Al substituting for Co (site 3 of 6) in Co3Zn2 in P3m1 (16.7% Al) was studied in DFT (PBEsol), where its a equals 2.592 Å, its cell parameter along the c axis equals 20.43 Å, its ⟨d⟩ from the doped site to its 12 NNs equals 2.591 Å and its lattice volume change on a per-atom basis equals 4.204 %.
Within revPBE+D3(BJ), the (110) surface plane of AlAs (8.0 Å thick layer) is found to have a calculated E$_{g}$ (direct) of 1.625 eV. In the lab, bulk AlAs (F-43m) shows a smallest direct gap of 3.13 eV (Γ point).
The (110) surface plane of NiCoGeSi in Pmm2, no. 25 (6.7 Å thick layer) was studied in r2SCAN meta-GGA, where its surface energy equals 1.09 J/m2.
Within r2SCAN meta-GGA, In$_{2}$Ca in Cmcm, no. 63 (biaxially strained by +1% in the (10$\bar{1}$0) plane) is found to have a density of states within about 0.4 eV of the Fermi energy of 0.145 states/eV per atom.
Within non-SCC DFTB (tight binding), the (11$\bar{2}$0) surface plane of CSi$_{2}$ in P3m1, no. 156 (8.0 Å thick layer) is found to have a surface energy of 1.36 J/m2.
InAu$_{3}$ in Pmmn, no. 59 was studied in DFT (PBEsol), where its formation energy per atom equals -0.14 eV per atom.
Within SevenNet-0 (machine-learned potential), the (11$\bar{2}$0) surface plane of GdNaSSe in R3m, no. 160 (4.1 Å thick layer) is found to have a surface energy of 0.60 J/m2.
Within DFT (PBE), the (100) surface of SnSiO4 in Pmn21 (9.0 Å film) is found to have an E$_{vac}$ − E$_{VBM}$ of 6.33 eV.